formula & space group & functional & result \\
\hline
HgInBr & P4/nmm, no. 129 & r2SCAN+rVV10 & ⟨q_Bader⟩(Hg) -0.05 e; ⟨q_Bader⟩(In) 0.73 e; ⟨q_Bader⟩(Br) -0.67 e \\
CaNbAl11 & C2/m & DFT-r2SCAN & ⟨q_Bader⟩(Ca) 1.35 e; ⟨q_Bader⟩(Nb) -0.83 e; ⟨q_Bader⟩(Al) -0.05 e \\
Li2Cu2PaTe4 & C2/m & r2SCAN+rVV10 & ⟨q_Bader⟩(Li) 0.90 e; ⟨q_Bader⟩(Cu) 0.07 e; ⟨q_Bader⟩(Pa) 1.76 e; ⟨q_Bader⟩(Te) -0.92 e \\
CaFeO2 & P-421m & r2SCAN+U & ⟨q_Bader⟩(Ca) 1.56 e; ⟨q_Bader⟩(Fe) 1.28 e; ⟨q_Bader⟩(O) -1.42 e \\
silver tetrabromoaluminate & P-42c, no. 112 & r2SCAN+rVV10 & ⟨q_Bader⟩(Ag) 0.49 e; ⟨q_Bader⟩(Al) 2.36 e; ⟨q_Bader⟩(Br) -0.71 e \\
NaRaBS3 & C2/m, no. 12 & DFT-r2SCAN & ⟨q_Bader⟩(Na) 0.87 e; ⟨q_Bader⟩(Ra) 1.57 e; ⟨q_Bader⟩(B) 1.75 e; ⟨q_Bader⟩(S) -1.39 e \\
AgPbCl3 & Cm, no. 8 & r2SCAN+rVV10 & ⟨q_Bader⟩(Ag) 0.62 e; ⟨q_Bader⟩(Pb) 1.32 e; ⟨q_Bader⟩(Cl) -0.65 e \\
V2P5 & Pnma, no. 62 & DFT-r2SCAN & ⟨q_Bader⟩(V) 1.21 e; ⟨q_Bader⟩(P) -0.49 e \\
TaW5Mo3 & P-1, no. 2 & DFT-r2SCAN & ⟨q_Bader⟩(Ta) 0.72 e; ⟨q_Bader⟩(W) -0.18 e; ⟨q_Bader⟩(Mo) 0.06 e \\
PdPtCu4 & Cmcm, no. 63 & DFT-r2SCAN & ⟨q_Bader⟩(Pd) -0.27 e; ⟨q_Bader⟩(Pt) -0.62 e; ⟨q_Bader⟩(Cu) 0.22 e \\
Rb3TlZn2F8 & P-3m1 & DFT-r2SCAN & ⟨q_Bader⟩(Rb) 0.91 e; ⟨q_Bader⟩(Tl) 0.87 e; ⟨q_Bader⟩(Zn) 1.43 e; ⟨q_Bader⟩(F) -0.81 e \\
cubic barium tin oxide & Pm-3m, no. 221 & DFT-r2SCAN & ⟨q_Bader⟩(Ba) 1.58 e; ⟨q_Bader⟩(Sn) 2.59 e; ⟨q_Bader⟩(O) -1.39 e \\
Ru2HfSn & P4/mmm, no. 123 & DFT-r2SCAN & ⟨q_Bader⟩(Ru) -1.03 e; ⟨q_Bader⟩(Hf) 1.65 e; ⟨q_Bader⟩(Sn) 0.41 e \\
HfNiCuAl & F-43m & DFT-r2SCAN & ⟨q_Bader⟩(Hf) 1.51 e; ⟨q_Bader⟩(Ni) -1.52 e; ⟨q_Bader⟩(Cu) -1.10 e; ⟨q_Bader⟩(Al) 1.12 e \\
FeH2Cl2 & Cccm, no. 66 & r2SCAN+U+rVV10 & ⟨q_Bader⟩(Fe) 1.33 e; ⟨q_Bader⟩(H) 0.00 e; ⟨q_Bader⟩(Cl) -0.66 e \\
CeEuCoH6 & F-43m, no. 216 & DFT-r2SCAN & ⟨q_Bader⟩(Ce) 1.67 e; ⟨q_Bader⟩(Eu) 1.39 e; ⟨q_Bader⟩(Co) 0.30 e; ⟨q_Bader⟩(H) -0.56 e \\
Ag2PdP2O7 & C2/c, no. 15 & DFT-r2SCAN & ⟨q_Bader⟩(Ag) 0.73 e; ⟨q_Bader⟩(Pd) 1.01 e; ⟨q_Bader⟩(P) 3.86 e; ⟨q_Bader⟩(O) -1.46 e \\
NaTlBaO3 & C2/c & DFT-r2SCAN & ⟨q_Bader⟩(Na) 0.86 e; ⟨q_Bader⟩(Tl) 1.38 e; ⟨q_Bader⟩(Ba) 1.57 e; ⟨q_Bader⟩(O) -1.27 e \\
PaGe3 & Pm-3m & DFT-r2SCAN & ⟨q_Bader⟩(Pa) 1.54 e; ⟨q_Bader⟩(Ge) -0.51 e \\
HfZr2 & Pnma, no. 62 & DFT-r2SCAN & ⟨q_Bader⟩(Hf) -0.53 e; ⟨q_Bader⟩(Zr) 0.27 e \\
Zr2CuAuGa2 & P3m1, no. 156 & DFT-r2SCAN & ⟨q_Bader⟩(Zr) 1.59 e; ⟨q_Bader⟩(Cu) -0.67 e; ⟨q_Bader⟩(Au) -1.62 e; ⟨q_Bader⟩(Ga) -0.44 e \\
Li3Ni2SbO6 & C2/m, no. 12 & r2SCAN+U & ⟨q_Bader⟩(Li) 0.91 e; ⟨q_Bader⟩(Ni) 1.28 e; ⟨q_Bader⟩(Sb) 2.99 e; ⟨q_Bader⟩(O) -1.38 e \\
SrMgPtAg & R3m, no. 160 & DFT-r2SCAN & ⟨q_Bader⟩(Sr) 1.39 e; ⟨q_Bader⟩(Mg) 1.49 e; ⟨q_Bader⟩(Pt) -2.00 e; ⟨q_Bader⟩(Ag) -0.87 e \\
Rb2Mn2US6 & C2/m, no. 12 & r2SCAN+rVV10 & ⟨q_Bader⟩(Rb) 0.82 e; ⟨q_Bader⟩(Mn) 1.33 e; ⟨q_Bader⟩(U) 2.17 e; ⟨q_Bader⟩(S) -1.08 e \\
MgCr2Al10 & Cmcm, no. 63 & DFT-r2SCAN & ⟨q_Bader⟩(Mg) 1.59 e; ⟨q_Bader⟩(Cr) -1.10 e; ⟨q_Bader⟩(Al) 0.06 e \\
Ni5(SeO3)4Cl2 & P-1, no. 2 & r2SCAN+U & ⟨q_Bader⟩(Ni) 1.36 e; ⟨q_Bader⟩(Se) 2.06 e; ⟨q_Bader⟩(Cl) -0.65 e; ⟨q_Bader⟩(O) -1.14 e \\
Fe2Al5 & P63/mmc, no. 194 & DFT-r2SCAN & ⟨q_Bader⟩(Fe) -3.22 e; ⟨q_Bader⟩(Al) 1.29 e \\
Na5AmNbP4 & Cc, no. 9 & DFT-r2SCAN & ⟨q_Bader⟩(Na) 0.82 e; ⟨q_Bader⟩(Am) 1.28 e; ⟨q_Bader⟩(Nb) 1.36 e; ⟨q_Bader⟩(P) -1.69 e \\
BaPt5Sn3 & Cmcm, no. 63 & DFT-r2SCAN & ⟨q_Bader⟩(Ba) 1.38 e; ⟨q_Bader⟩(Pt) -0.78 e; ⟨q_Bader⟩(Sn) 0.84 e \\
YIr2Ga2 & P4/nmm, no. 129 & DFT-r2SCAN & ⟨q_Bader⟩(Y) 1.87 e; ⟨q_Bader⟩(Ir) -1.38 e; ⟨q_Bader⟩(Ga) 0.45 e \\
Rb3FeBr5 & Ibam, no. 72 & r2SCAN+U+rVV10 & ⟨q_Bader⟩(Rb) 0.85 e; ⟨q_Bader⟩(Fe) 1.18 e; ⟨q_Bader⟩(Br) -0.75 e \\
YbCu3Fe4O12 & Im-3, no. 204 & r2SCAN+U & ⟨q_Bader⟩(Yb) 2.15 e; ⟨q_Bader⟩(Cu) 1.27 e; ⟨q_Bader⟩(Fe) 1.93 e; ⟨q_Bader⟩(O) -1.14 e \\